gas-phase abstraction Ni(Me-amd)2 + H → Ni(CH3NC(CH3)NCH2)(Me-amd) + H2, Me-amd: N,N'-dimethylacetamidinate; transition-state theory with Eckart tunneling on ωB97M-V//ωB97X-D3(BJ) (remark: not checked against measurements; spin-contaminated); log10 of the reaction probability per collision (100 °C, high-pressure limit): -2.9; log10 of the reaction probability per collision (200 °C, high-pressure limit): -2.8; log10 of the reaction probability per collision (300 °C, high-pressure limit): -2.7; log10 of the reaction probability per collision (400 °C, high-pressure limit): -2.7
t-phase HfO2 (P42/nmc) with 6.25% Ba (cation-site basis) and 3.12% compensating O vacancies (O-site basis), polar-phase (001) in-plane lattice, ε_∥ = -2%, this phase in its lowest-energy epitaxial orientation, single quasirandom Hf30Ba2O62 supercell; r2SCAN+rVV10 (remark: not checked against measurements; the tetragonal cell is distorted, and is tetragonal only on average); calculated band gap (counting any defect levels): 4.65 eV
wurtzite AlN, C substitutional on N complexed with a C substitutional on N, charge +1, spin 1/2, about Cs symmetry, nucleus: N with 4 Al at 1.86 to 1.90 Å, 3.16 Å from the atom with the most spin, mean of 2 alike; HSE (remark: this charge is never the stable one); principal ¹⁴N hyperfine value (smallest in size): 3.17 MHz; principal ¹⁴N hyperfine value (middle in size): 3.22 MHz; principal ¹⁴N hyperfine value (largest in size): 7.18 MHz; core-polarization part of the isotropic ¹⁴N hyperfine coupling: -1.19 MHz
BH3* → BH2* + H* on Ir(111) precovered with 7.8 Cl/nm², slab cell with a surface area of 1.03 nm²; r2SCAN+rVV10//rev-vdW-DF2 (remark: the same calculation in rev-vdW-DF2 missed its lab check on clean surfaces' barriers; the search may have missed a lower arrangement of the layer; any barrier to entering the layer is left out; the saddle is mainly another motion than the bond's breaking; further bonds break past the saddle); energy of the transition state relative to the gas-phase reactant: -1.92 eV
hafnon (HfSiO4), interstitial H atom complexed with a La substitutional on Hf, lowest formation energy configuration for each q; DD-r2SCAN (remark: not checked against measurements); transition level above valence band (+2/+1): 0.81 eV; pressure coefficient of the transition level's height above the valence band (+2/+1): -8 meV/GPa; pressure coefficient of the transition level's depth below the conduction band (+2/+1): 32 meV/GPa
ZrHfO4 (Pc, #7), N substitutional on O complexed with a Ga substitutional on Hf, polar orthorhombic phase, Hf and Zr in alternate (001) planes, charge +2, on the O site with 2 Hf at 2.12 to 2.24 Å and 2 Zr at 2.15 to 2.26 Å, atom: N with 2 O at 1.44 to 1.47 Å, 1 Ga at 1.96 Å and 2 Zr at 2.44 to 2.84 Å, part of the defect; PBEsol ΔSCF on r2SCAN geometries (remark: such values missed their lab check); core-level N 1s binding-energy shift (relative to N on O's site at charge -1): 6.10 eV
β-Si3N4, O substitutional on N complexed with a B substitutional on Si, 3-coordinate N site, mean N–Si bond length 1.74 Å, spin-only moments 1 μB (charge -1) and 0 μB (charge -2), charge -2 in a higher-lying local minimum; r²SCAN (remark: one charge is never the lowest (negative U); the pair isn't bound at some charges; such barriers missed their lab check, and real ones can be far lower); classical capture barrier from the configuration-coordinate curves (electron capture at charge -1): 0.25 eV; Marcus capture barrier (electron capture at charge -1): 0.24 eV; Marcus capture barrier (hole capture at charge -2): 1.60 eV
4H-SiC (P63mc, #186), Ti substitutional on Si complexed with an O substitutional on C, 4H polytype, charge +1, spin 1/2, on the hexagonal site of C and the quasi-cubic site of Si, about Cs symmetry, nucleus: C with 3 Si at 1.85 to 1.86 Å and 1 Ti at 2.14 Å, 2.14 Å from the atom with the most spin; HSE; isotropic ¹³C hyperfine coupling a: -16.5 MHz; axial ¹³C hyperfine coupling b (A∥ = a + 2b): -0.83 MHz; net spin on the atom (in its Voronoi cell): 0.012 electrons; net s spin on the atom (in its PAW sphere): -0.003 electrons; net p spin on the atom (in its PAW sphere): -0.009 electrons
GaAs (F-43m), Ge on Ga's site at the As core of the perfect 60° dislocation, Burgers vector 1/2⟨110⟩, line along ⟨110⟩, glide plane (111), core structure: glide set, with a 5/7 ring and a single period, one defect per 16.0 Å of line; HSE06 on r2SCAN geometries (remark: the same calculation in r2SCAN missed its lab check in Si; includes the potential of a charged line, which depends on the cell); binding energy to the dislocation (positive if they attract, charge +1): 0.46 eV
amorphous In-Ga-Zn-O (In:Ga:Zn = 3:2:1), 11 O atoms (those within 4 Å of the defect) at an O vacancy (charge +2; the missing O was bonded to 2 In, 1 Ga and 1 Zn; nearest metals In at 2.5 Å, Zn at 2.5 Å, In at 2.6 Å, Ga at 3.1 Å and Ga at 3.1 Å); r²SCAN (remark: not checked against measurements; a learned potential made the glass; without the cell's charged background, about 0.2 eV higher per unit of positive charge); mean initial-state O 1s binding-energy shift (relative to the same atoms without the defect): -0.07 eV
diamond-cubic Ge (Fd-3m, #227), interstitial Pt atom, neutral point defects, number density 1·10²⁰ cm⁻³; PBEsol (partly with r2SCAN force constants) + T-matrix and Boltzmann transport (remark: the same calculation in r2SCAN missed its lab check; from a small supercell, whose images affect the defect strongly; the host's gap nearly or wholly closes in this functional; rough, as an atom is too loosely held to be harmonic; sensitive to a small gap between the defect's levels); lattice thermal conductivity at 200 K: 29.9 W/(m K); lattice thermal conductivity at 400 K: 18.1 W/(m K); lattice thermal conductivity at 600 K: 13.0 W/(m K)
TS of water-induced Al–O bond cleavage in AlCl2(H2O)–OAl(OH)2(H2O), an Al2O3 cluster model, in aqueous solution, 3 further explicit waters, in pure water, hydrolysis; at this point: Al-O breaks; ωB97M-V/SMD//B3LYP-D4; Al-O Wiberg bond order (bond to the leaving group): 0.08; intrinsic atomic orbital charge on the central Al: 1.23 e; intrinsic atomic orbital charge on the leaving O: -0.91 e
beta-Ga2O3 (C2/m), Mg on Ga's site next to a vacancy of Ga, on the Ga site with 4 O neighbours at a mean 1.84 Å and the Ga site with 6 O neighbours at a mean 2.00 Å, net spin 2 μB at charge -2 and 1 μB at charge -3, in a metastable form at charge -2; HSE (remark: the pair isn't bound at some charges; an unsure charge correction; the carrier changes its orbital on the way; its two charges lie on unlike sites; such barriers missed their lab check, and real ones can be far lower); Marcus capture barrier (electron capture at charge -2): 0.20 eV
the reaction WOF* → WF* + O* on Si-terminated tetragonal WSi2(112) precovered with 9.6 F per nm², 1.24 nm² cell; optB88-vdW//rev-vdW-DF2 (remark: the same calculation in rev-vdW-DF2 missed its lab check on clean surfaces' barriers; the surface itself rearranges; the layer rearranges into a higher form than its reference, and a lower one may exist; the barrier may be too high, as the path starts above the reactants' lowest state; may include a further rebuilding of the surface); activation barrier from the adsorbed reactant: 1.65 eV
amorphous In-Ga-Zn-O (In:Ga:Zn = 1:1:4), Ga atom (with a share of the trapped electrons; neighbours O at 1.89, 1.92 and 1.92 Å; nearest metal Zn at 2.57 Å; 1.57 Å from the defect) at an O vacancy (charge 0; the missing O was bonded to 1 In, 1 Ga and 2 Zn; nearest metals Ga at 1.6 Å, Zn at 1.7 Å, In at 2.1 Å, Zn at 2.6 Å and Ga at 3.3 Å); r2SCAN ΔSCF (remark: not checked against measurements; a learned potential made the glass); core-level Ga 2p binding-energy shift (relative to its element's mean in the defect-free film): -0.37 eV
short-circuited Ru(0001)/ZrO2(111)/Ru(0001) capacitor with a polar Pca2_1 film, 6 cation planes thick, hcp Ru strained to fit the film, abrupt single-domain model, polarization counted from cubic fluorite, with 1/2 O added and 1/2 H added for each outermost cation at its top interface, polarized away from the top interface; r2SCAN+rVV10 (remark: not checked against measurements); out-of-plane zero-field polarization of the structure in the film's middle (counted from cubic fluorite): 30.6 μC/cm²; electric displacement field in the film's middle: 30.3 μC/cm²; out-of-plane strain in the film's middle (relative to the bulk at the same in-plane lattice): -0.1 %; mean out-of-plane polar cation-anion offset in the bulk: 0.17 Å